First-principles data

According to B2GP-PLYP-D3(BJ)//ωB97X-D3(BJ), the gas-phase dissociation SiCl3(NHtBu) → SiCl2(NHtBu) + Cl (remark: not checked against measurements) has a bond dissociation energy (BDE) at 0 K of 4.69 eV.
According to r²SCAN-D4//ωB97X-D3(BJ), the reaction Te(NH₂)(g) → Te(g) + NH₂(g) (remark: not checked against measurements) has a bond dissociation energy (BDE) at 0 K of 2.17 eV.
According to r²SCAN-D4//ωB97X-D3(BJ), the InCl₂ + F channel of gas-phase InFCl₂ dissociation (remark: not checked against measurements) has a bond dissociation energy (BDE) at 0 K of 4.41 eV.
According to ωB97M-V//ωB97X-D3(BJ), the gas-phase dissociation SiCl2(NMe3) → SiCl2 + NMe3 (remark: not checked against measurements) has a bond dissociation energy (BDE) at 0 K of 1.15 eV.